DFT results

Within AFQMC on cohesion (against r2SCAN), Nowotny–Juza LiZnAs is found to have an auxiliary-field quantum Monte Carlo correction to the cohesive energy of 0.00 eV/atom.

SrGeO$_4$H$_2$ (I-42d, #122) was studied in AFQMC on cohesion (against r2SCAN), where its auxiliary-field quantum Monte Carlo correction to the cohesive energy equals 0.00 eV/atom.

PbCdTeO$_6$ (P312, #149) was studied in AFQMC on cohesion (against r2SCAN), where its auxiliary-field quantum Monte Carlo correction to the cohesive energy equals 0.05 eV/atom.

Within AFQMC on cohesion (against r2SCAN), MgBe2P2 (P-3m1) is found to have an auxiliary-field quantum Monte Carlo correction to the cohesive energy of -0.04 eV/atom.

CsAsTeO$_6$ (P312, #149) was studied in AFQMC on cohesion (against r2SCAN), where its auxiliary-field quantum Monte Carlo correction to the cohesive energy equals 0.00 eV/atom.

Sb$_2$O$_5$ (C2/c, #15) was studied in AFQMC on cohesion (against r2SCAN), where its auxiliary-field quantum Monte Carlo correction to the cohesive energy equals -0.04 eV/atom.

cubic perovskite CsCdCl$_3$ was studied in AFQMC on cohesion (against r2SCAN+rVV10), where its auxiliary-field quantum Monte Carlo correction to the cohesive energy equals -0.08 eV/atom.

Ca$_2$NCl (R-3m, #166) was studied in AFQMC on cohesion (against r2SCAN), where its auxiliary-field quantum Monte Carlo correction to the cohesive energy equals -0.17 eV/atom.